Crystal, Space group, Theory, Remark, Total magnetic moment per atom [μ_B/atom]
orthorhombic NiRb2O3, Cmcm, r²SCAN, -, 0.00
tetragonal Pt4Mn4B, P4/mmm, r²SCAN, the magnetic order is undecided, 0.00
BiZnO2Cl, P4mm, r²SCAN, -, 0.00
orthorhombic MnNiHgO4, Imma, PBE, -, 0.14